{"formula": "Li3Al2SbTe2Br2", "sg": "I-4m2", "xc": "DFT-HSE06", "calculated E_g [eV]": 2.2}
{"formula": "MgBe2Te3", "sg": "Cmc21", "xc": "DFT-HSE06", "calculated E_g [eV]": 3.1}
{"formula": "Sr5Si2N6", "sg": "C2/c", "case": "start: r²SCAN", "xc": "GW (G₀W₀@r²SCAN)", "calculated E_g [eV]": 2.8}
{"formula": "BaAu2O4", "sg": "I41/a", "xc": "DFT-HSE06", "calculated E_g [eV]": 3.1}